DFT results

Formula & Space group & Case & Theory & Result \\
\hline
ScMnFe2C & P4/mmm & neutral H interstitial, 40-atom cell & PBEsol+DMFT & largest persistent d-electron local moment in the paramagnet 1.334 μB; largest unscreened (instantaneous) d-shell local moment 2.235 μB \\
(010) LiC2HO2 surface & #2 & 14.1 Å thick layer & r²SCAN & γ_surf 0.34 J/m^2 \\